compound; space group; case; theory; remark; result
bare GaN(10-10); -; etch step PF3(g) → F (on 1 Ga) + PF2 (on 1 Ga and 1 N) (PF3 breaking its P-F bond), 0.99 nm² cell; r2SCAN+rVV10; the saddle covers only a later part of the step; transition-state shift in the cell's outward dipole moment, referenced to the surface before the step -0.16 e Å
gas-phase dissociative electron attachment e⁻ + TaCl5(PMe3) → TaCl4(PMe3) + Cl⁻; -; -; PBE0-D3(BJ)//ωB97X-D3(BJ); not checked against measurements; thermodynamic threshold (T = 0 K) 0.17 eV
c-Si; -; V_Si–Al_Si pair, net spin 0 μB at charge +1 and 1 μB at charge 0; HSE06; -; "mass-weighted displacement ΔQ between charge states +1 and 0 2.95 amu^½ Å; largest single-atom relaxation between charge states +1 and 0 0.41 angstrom"
β-Si₃N₄; -; B_Si center, charge -1, Cs symmetry; HSE06 at r2SCAN's lattice; -; mean B–N distance (defect B to 4 N neighbours) 1.617 angstrom
bare WC(0001), ending in W; -; reaction SiMe3(NMe2) → SiC4H12N* + CH3* (SiMe3(NMe2) = (dimethylamino)trimethylsilane), 0.88 nm² cell; rev-vdW-DF2//r2SCAN+rVV10; not checked against measurements; energy of the adsorbed products relative to the separated reactants, with surface annealing -2.81 eV
gas-phase GaH₂⁺ production via e⁻ + GaH₂(NH₃) → GaH₂⁺ + NH₃ + 2e⁻; -; -; ωB97M-V//ωB97X-D3(BJ); not checked against measurements; thermodynamic threshold (T = 0 K) 7.62 eV
monoclinic ordered Hf₀.₅Zr₀.₅O₂; Pc; Cu_Hf center, polar orthorhombic phase, Hf and Zr in alternate (001) planes, charge +1, spin 2, about C1 symmetry, nucleus: Cu with 6 O at 1.94 to 2.22 Å, part of the defect and with the most spin; r2SCAN on HSE06 geometries; "transition-metal guests' couplings missed their lab check; this charge is never the stable one; a lower, rearranged state exists; the orbital term is left out, and may be large"; dipolar ⁶³Cu hyperfine coupling A_dip (A∥ = A_iso + 2A_dip) 8.19 MHz
tetragonal MoSi₂; I4/mmm; Mn_Mo center; r2SCAN; it's magnetic in only some functionals; "ΔV_rel, 225-site supercell -4.7 Å^3; d_min(defect–Si) 2.56 angstrom; Q_Bader(Mn), defect atom 0.21 e; μ_Mn of the defect atom (local, > 0 if aligned with the cell moment) 1.28 μB"
cubic NiAl; Pm3̄m; freestanding (111) thin film (t = 1.07 nm), 13 atomic layers, both faces Al-terminated, with 7.1 N atoms/nm² adsorbed in an ordered layer on the top face, 300 K, current along [10-1]; r2SCAN; not checked against measurements; "ballistic conductance per unit width for a Fermi level shift of -0.2 eV 7.74 G₀/nm; ballistic conductance per unit width for a Fermi level shift of -0.1 eV 7.49 G₀/nm; ballistic conductance per unit width for a Fermi level shift of +0.1 eV 7.19 G₀/nm; ballistic conductance per unit width for a Fermi level shift of +0.2 eV 6.91 G₀/nm"
the reaction Ru(acac)3(g) + 6 Al(C2H5)3(g) → RuAl6(s) + 3 CH3CHCHC(CH3)O(g) + 27/2 C2H4(g) + 9/2 C2H6(g) + 3 H2O(g); -; acac: acetylacetonate; r2SCAN+rVV10//rev-vdW-DF2; this method missed its lab check, putting depositions too far uphill; "reaction energy (electronic) 6.59 eV; ΔG_rxn (200 °C, each gas at 1 bar) -5.40 eV; ΔG_rxn (300 °C, each gas at 1 bar) -7.71 eV; ΔG_rxn (400 °C, each gas at 1 bar) -9.98 eV"
SiO2 on Si0.75Ge0.25(001) strained to Si; -; "Si dangling bond (backed by two Si and one Ge, a model of the Pb1 centre) (charge -1; 0.7 Å into the Si0.75Ge0.25 from the interface; nearest its centre are Si at 0.0 Å, Si at 2.3 Å and Si at 2.3 Å) in a stack"; PBEsol on HSE06 geometries; "atoms' shifts narrowly missed their lab check; one small model of the interface; the alloy is an ordered stand-in"; "defect-induced initial-state ΔE_B(Si 2p) for one atom at a distance of 0.0 Å from the defect center -1.05 eV; defect-induced Si 2p core-level binding energy shift (initial-state approximation, mean of 2 atoms at 2.3 Å from the defect centre) -0.50 eV; defect-induced initial-state ΔE_B(Ge 2p) for one atom at a distance of 2.4 Å from the defect center -0.52 eV; initial-state contribution to the defect-induced O 1s binding-energy shift ΔE_B of an individual atom 3.2 Å from the defect center (algebraically lower of 2 distinct shifts at that distance) -0.54 eV; defect-induced ΔE_B(O 1s) (initial state, one atom 3.2 Å from the defect center, higher of 2 distinct values there) -0.41 eV; defect-induced initial-state ΔE_B(O 1s) for one atom at a distance of 3.3 Å from the defect center -0.38 eV"
α-quartz SiO₂; -; Nᵢ center, net spin 1 μB at charge -2 and 0 μB at charge -3, in a metastable form at charge -3; r2SCAN; "one charge is never the lowest (negative U); an unsure charge correction; one vibration describes it poorly; such values missed their lab check"; "mean number of phonons emitted (Huang–Rhys factor) on relaxing in charge state -2 from the charge -3 geometry 87; ħΩ (charge -2, -2/-3 configuration coordinate) 21 meV; mean number of phonons emitted (Huang–Rhys factor) on relaxing in charge state -3 from the charge -2 geometry 61; ħΩ (charge -3, -2/-3 configuration coordinate) 29 meV; photoluminescence linewidth at 0 K for recombination of a valence-band hole with the defect in charge state -3 0.53 eV"